DFT results

| Compound | Symmetry | System | Theory | Remark | Direct nonradiative multiphonon electron capture cross section at T = 300 K, initial charge state +2 [cm²] |
|---|---|---|---|---|---|
| wurtzite GaN | P63mc | S on N's site next to a vacancy of N, net spin 0 μB at charge +2 and 1 μB at charge +1 | DD-r2SCAN + one-dimensional multiphonon theory with HSE06 coupling | the pair isn't bound at some charges; from an extrapolated curve; such values missed their lab check badly, and real capture can be far faster | 2.1e-14 |